{"formula": "CNb₂", "sg": "P3̄m1, no. 164", "case": "+1.6% biaxial strain in the (0001) plane", "xc": "DFT (PBEsol)", "strain normal to the (0001) plane [%]": -0.998}
{"formula": "zinc-blende HgSe", "sg": "F-43m", "observed": "a = 6.07 Å (zinc blende, 300 K), density 8.239 g/cm³ (tiemannite, calculated from X-ray cell)", "xc": "r2SCAN meta-GGA", "lattice constant a [Å]": 6.193, "density [g/cm³]": 7.817, "mean distance to the nearest neighbour [Å]": 2.682, "shortest distance from Se to its first shell of neighbours [Å]": 2.682, "longest distance from Se to its first shell of neighbours [Å]": 2.682}
{"formula": "FeLi₂O₂", "sg": "P3̄m1, no. 164", "case": "on the lattice of Li2MnO2", "xc": "DFT (PBEsol)", "density of states within about 0.2 eV of the Fermi level [states/eV per atom]": 0.378, "spin polarisation near the Fermi level [%]": -100, "largest spin moment on one atom [μB]": 3.544}
{"formula": "cubic MoC", "sg": "Fm-3m", "observed": "band gap 0 eV (NaCl type, a metal, no gap)", "xc": "r2SCAN meta-GGA", "theoretical band gap [eV]": 0.0}
{"formula": "Al₃IrMn₃Sn", "sg": "P6̄m2, no. 187", "case": "-1.6% biaxial strain in the (0001) plane", "xc": "DFT-LDA", "largest spin moment on one atom [μB]": 1.717}
{"formula": "ZnSnO2", "sg": "P4mm", "xc": "DFT-LDA", "hole mass (harmonic mean over directions) [m_e]": 1.658}
{"formula": "Ge₂HfO₈Si", "sg": "Cmm2, no. 35", "xc": "DFT (PBEsol)", "mean electron effective mass [m_e]": 0.34}
{"formula": "BaAl2HfO6", "sg": "P4/mmm", "xc": "DFT (PBEsol)", "mean electron effective mass [m_e]": 0.53}
{"formula": "NZr", "sg": "P6₃/mmc, no. 194", "case": "-0.5% biaxial strain in the (11-20) plane", "xc": "PET-MAD-S 1.6 (machine-learned potential)", "remark": "without LO-TO splitting", "highest zone-center phonon frequency [cm-1]": 639}
{"formula": "TiSn3S5Se3", "sg": "P3m1", "case": "-1.2% uniaxial strain along [1-100]", "xc": "PBE+D3(BJ)", "lattice constant a [Å]": 3.627, "lattice constant c [Å]": 23.54, "density [g/cm³]": 4.925, "shortest distance from Sn to its first shell of neighbours [Å]": 2.562, "longest distance from Sn to its first shell of neighbours [Å]": 2.676, "mean transverse strain [%]": 0.311}
{"formula": "CoNiRuSi₆", "sg": "P3m1, no. 156", "case": "at 4.5 GPa", "xc": "DFT (PBE)", "volume [Å³/atom]": 13}
{"formula": "Ag10Cu2Sn3Sb", "sg": "Pm", "case": "-1.6% uniaxial strain along [010]", "xc": "DFT (PBEsol)", "density of states within about 0.4 eV of the Fermi level [states/eV per atom]": 0.247, "energy relative to the unstrained cell [meV/atom]": 1.313, "uniaxial stress, positive in tension [GPa]": -1.505}